DFT results

With r2SCAN on HSE06 geometries, we obtain for a nearest-neighbor Ga(Zr)–La(Zr) pair in baddeleyite (ZrO₂) (charge -1, spin 1/2, about C1 symmetry) (remark: this charge is never the stable one) a spin population summed over all Ga atoms of 0.00 electrons, a spin population summed over all La atoms of 0.01 electrons, a spin population summed over all O atoms of 1.01 electrons and a spin population summed over all Zr atoms of -0.03 electrons.
With r2SCAN on HSE06 geometries, we obtain for In on Ga's site next to Li on Ga's site in wurtzite GaN (P63mc) (charge 0, spin 1, about C1 symmetry) a spin population summed over all Ga atoms of -0.05 electrons, a spin population summed over all In atoms of 0.00 electrons, a spin population summed over all Li atoms of 0.04 electrons and a spin population summed over all N atoms of 2.01 electrons.
With r2SCAN on HSE06 geometries, we obtain for the Mn(Ga) defect in ZnGaInO₄ (P2/m, #10) (Ga and Zn ordered in rows, charge -1, spin 5/2, about Cs symmetry) a spin population summed over all Ga atoms of 0.02 electrons, a spin population summed over all In atoms of 0.01 electrons, a spin population summed over all Mn atoms of 4.57 electrons, a spin population summed over all O atoms of 0.37 electrons and a spin population summed over all Zn atoms of 0.03 electrons.